Simulation summary

formula & symmetry & system & theory & adsorption energy of N by a learned potential, which relaxed the structure [eV] & adsorption energy of O by a learned potential, which relaxed the structure [eV] & adsorption energy of N less that of O by a learned potential, which relaxed the structure [eV] \\
\hline
Ir2 W1 & #63 & (001) facet & learned potential, on a structure that it relaxed and DFT didn't & -1.15 & -0.96 & -0.19 \\